Calculated properties

η2-AlCu(100), 6.0-Å-thick slab | WC | density of states within about 0.2 eV of the Fermi energy: 0.345 states/eV per atom
hexagonal BiMn2Sb(11-20) (space group #187), 4.2-Å-thick slab | GGA-PBE | workfunction: 4.3 eV
monoclinic Al5Cu3Ni2(010) (space group #8), 6.0-Å-thick slab | GGA-PBEsol | density of states within about 0.2 eV of the Fermi energy: 0.487 states/eV per atom
IrCu3Al8 (space group C222) | GGA-PBEsol | density of states within about 0.4 eV of the Fermi energy: 0.379 states/eV per atom
monoclinic C2Ge2Si3Sn (space group #6) | PW91 (remark: doubtful: it includes the strain energy of another functional's geometry) | formation energy from the elements: 0.4 eV/atom
tetragonal O2Zr, Ta_{Zr}, doped with 12.5% tantalum | GGA-PBE | unit cell dimension a: 3.621 angstrom | c-axis length: 5.246 angstrom | average bond length at the dopant site (4 nearest neighbors): 2.000 angstrom | relative change in mean atomic volume: -0.724 %
monoclinic AlMo2N4W(010) (space group #8), 6.2-Å-thick slab | GGA-PBE | average nearest-neighbor distance: 1.907 angstrom | distance between the top and bottom atomic planes of the slab: 4.875 angstrom | shortest nearest-neighbor distance: 1.805 angstrom
hexagonal Cl3Zr (space group #193), Ti_{Zr}, doped with 16.7% titanium | LDA | DOS spin polarization near EF: 26.88 %
tetragonal As2GaIn2N(100) (space group #119), 4.0-Å-thick slab | PBE+D3(BJ) | ionization potential: 4.5 eV
tetragonal LaOPZn (space group #129), V_{Zn}⁰, -2.4% biaxial strain in the (001) plane of the ordered structure, 32-atom supercell | GGA-PBE | total magnetization of the cell: 0.026 Bohr magnetons | largest on-site spin moment: 0.002 Bohr magnetons
CoPd (space group R-3m), (10-10) surface, 6.1 Å film | GGA-PBEsol | average nearest-neighbor distance: 2.448 angstrom | distance between the top and bottom atomic planes of the slab: 4.992 angstrom | shortest nearest-neighbor distance: 2.343 angstrom
AlAs, (110) film, about 12 Å thick | PBE0@PBE | theoretical band gap: 2.3 eV
tetragonal GeMoSi3W (space group #99), V_{Si}⁰ (next to 1 Ge, 1 Mo, 4 Si and 4 W), 24-atom supercell, referenced to the pure elements | GGA-PBE (remark: doubtful: it includes the strain energy of another functional's geometry) | formation energy: 2.5 eV
monoclinic HfN2Ti (space group #10) | GGA-PBE | unit cell dimension a: 4.407 angstrom | lattice constant b: 4.413 angstrom | c-axis length: 6.991 angstrom
C, freestanding sheet | r²SCAN (remark: doubtful: the k-mesh, or the interpolation on it, may be too coarse) | mean in-plane stiffness (2D Young's modulus): 60.41 N/m
orthorhombic AgCs2S4Ta (space group #70) | HSE06@PBE | theoretical band gap: 3.7 eV
hexagonal C2HgPbTi4 (space group #187) | AM05 | density of states within about 0.4 eV of the Fermi energy: 0.510 states/eV per atom
orthorhombic CrO6W (space group #38) | WC (remark: doubtful) | atomic volume: 13 Å³ per atom
monoclinic CdMg2O4Zn (space group #6), V_{Mg}⁰ (site 2 of 2), 32-atom supercell | r²SCAN | average outward relaxation of the first-neighbor shell around the defect: 0.194 angstrom | maximum host-atom displacement: 0.463 angstrom
tetragonal AsCdCo (space group #129), As_{i}⁰, 24-atom supercell | GGA-PBEsol | density of states within about 0.4 eV of the Fermi energy: 0.589 states/eV per atom | DOS spin polarization near EF: -4.26 % | total magnetization of the cell: 1.364 Bohr magnetons | largest on-site spin moment: 0.209 Bohr magnetons
rock-salt MgS(001) (space group #225), 12.9-Å-thick slab | r²SCAN | average nearest-neighbor distance: 2.558 angstrom | distance between the top and bottom atomic planes of the slab: 10.54 angstrom | shortest nearest-neighbor distance: 2.499 angstrom
c-AsB(110), 10.2-Å-thick slab | r²SCAN | γ_surf: 1.6 J/m^2
rhombohedral NaO2Ti (space group #160), Pb_{Ti}, on 1 of 7 sublattice sites | r²SCAN | energy of substitution: 5.6 eV
hexagonal Re(0001) (space group #194), 11.2-Å-thick slab | GGA-PBE | density of states within about 0.2 eV of the Fermi energy: 0.600 states/eV per atom
InSe, Ge_{In} in a sheet, on 1 of 24 sublattice sites | GGA-PBE | workfunction: 4.3 eV
monoclinic AlN3ScY (space group #15) | PET-OMat-S (machine-learned potential) | formation energy from the elements: -1.5 eV/atom
hexagonal LaRhSb (space group #189) | GGA-PBE | theoretical band gap: 0.0 eV [lab value: LaRhSb (Pnma): band gap 0 eV (a metal, no gap)]
orthorhombic OSn (space group #31), freestanding sheet, N = 2 layers | LDA | E_vac − E_CBM: 3.4 eV [lab value: OSn (P4/nmm): electron affinity 3.8 eV (printed film about 4 nm thick, UPS)]
triclinic S7TeVZr (space group #1) | GGA-PBE | density of states within about 0.4 eV of the Fermi energy: 0.341 states/eV per atom | mixing enthalpy with respect to P422 ZrVTe8 and P422 ZrVS8: 16.21 meV/atom
monoclinic Mo2W3 (space group #12) | PET-OMat-S (machine-learned potential) | formation energy from the elements: 0.0 eV/atom
monoclinic AlInN5Sc3 (space group #8) | GGA-PBEsol | shortest nearest-neighbor distance: 2.048 angstrom
rhombohedral Bi (space group R-3m), (0001) surface, 7.8 Å film | PBEsol+SOC (remark: doubtful: it includes the strain energy of another functional's geometry) | γ_surf: 0.3 J/m^2 [lab value: Bi (phase not stated): mean surface energy 0.501 J/m² (509 to 518 K)]